Formula & Symmetry & Method & Surface energy [J/m²] \\
\hline
IrMgPt₂ (111) & #123 & r2SCAN & 1.7 \\